* Ag2SiTeO6 (R3, no. 146), Bi at the Si position, site fraction 1/4: DFT-PBE (remark: doubtful: it includes the strain energy of another functional's geometry) ΔE_sub 5.8 eV
* wurtzite InN (P63mc), (10-10) surface, 9.3 Å film: DFT-PBE average nearest-neighbor distance 2.119 Å, extent of the slab's atomic coordinates along the surface normal 7.267 Å, closest atom–atom distance 2.063 Å
* ordered AlSb0.5As0.5 (P-4m2, no. 115): DFT-PBEsol (remark: doubtful: it includes the strain energy of another functional's geometry) E_mix (ref. AlSb and AlAs, both F-43m) 33.00 meV per atom
* ordered Sn0.125Ge0.875 (Amm2, no. 38), As at the Ge position (site 2 of 5), with 7.14% arsenic: rSCAN mean density of states in a window of roughly ±0.4 eV centred on E_F 0.151 states/eV per atom